Simulation summary

VFeSr2O6 (P4/mmm, No. 123) / r²SCAN+U / 11 component of the elastic stiffness tensor in Voigt notation: 299 GPa / 12 component of the elastic stiffness tensor in Voigt notation: 107 GPa / 13 component of the elastic stiffness tensor in Voigt notation: 103 GPa / 33 component of the elastic stiffness tensor in Voigt notation: 276 GPa / 44 component of the elastic stiffness tensor in Voigt notation: 105 GPa / 66 component of the elastic stiffness tensor in Voigt notation: 114 GPa
CuPd7 (Fm-3m, No. 225) / r²SCAN / 11 component of the elastic stiffness tensor in Voigt notation: 222 GPa / 12 component of the elastic stiffness tensor in Voigt notation: 159 GPa / 44 component of the elastic stiffness tensor in Voigt notation: 87.2 GPa
MgPt2Al (P4/mmm) / r²SCAN / 11 component of the elastic stiffness tensor in Voigt notation: 273 GPa / 12 component of the elastic stiffness tensor in Voigt notation: 85.8 GPa / 13 component of the elastic stiffness tensor in Voigt notation: 124 GPa / 33 component of the elastic stiffness tensor in Voigt notation: 229 GPa / 44 component of the elastic stiffness tensor in Voigt notation: 81.1 GPa / 66 component of the elastic stiffness tensor in Voigt notation: 68.7 GPa
alpha-ZnC2O4·2H2O / r²SCAN+rVV10 / 46 component of the elastic stiffness tensor in Voigt notation: -1.0 GPa
C13H9BCl3N (P-1, No. 2) / r²SCAN+rVV10 / 44 component of the elastic stiffness tensor in Voigt notation: 4.4 GPa / 55 component of the elastic stiffness tensor in Voigt notation: 5.5 GPa / 66 component of the elastic stiffness tensor in Voigt notation: 4.8 GPa / 14 component of the elastic stiffness tensor in Voigt notation: -1.2 GPa / 15 component of the elastic stiffness tensor in Voigt notation: -2.5 GPa / 16 component of the elastic stiffness tensor in Voigt notation: 4.1 GPa
Pt9SrBa2 (R-3m, No. 166) / r²SCAN / 11 component of the elastic stiffness tensor in Voigt notation: 198 GPa / 12 component of the elastic stiffness tensor in Voigt notation: 106 GPa / 13 component of the elastic stiffness tensor in Voigt notation: 97.4 GPa / 33 component of the elastic stiffness tensor in Voigt notation: 230 GPa / 44 component of the elastic stiffness tensor in Voigt notation: 55.1 GPa / 14 component of the elastic stiffness tensor in Voigt notation: 7.5 GPa
Mg3LaP3 (P6_3/mmc, No. 194) / r²SCAN / 11 component of the elastic stiffness tensor in Voigt notation: 127 GPa / 12 component of the elastic stiffness tensor in Voigt notation: 46.0 GPa / 13 component of the elastic stiffness tensor in Voigt notation: 31.4 GPa / 33 component of the elastic stiffness tensor in Voigt notation: 113 GPa / 44 component of the elastic stiffness tensor in Voigt notation: 36.6 GPa
Zn6ZrMg2 (P6/mmm, No. 191) / r²SCAN / 11 component of the elastic stiffness tensor in Voigt notation: 159 GPa / 12 component of the elastic stiffness tensor in Voigt notation: 53.7 GPa / 13 component of the elastic stiffness tensor in Voigt notation: 48.3 GPa / 33 component of the elastic stiffness tensor in Voigt notation: 109 GPa / 44 component of the elastic stiffness tensor in Voigt notation: 28.8 GPa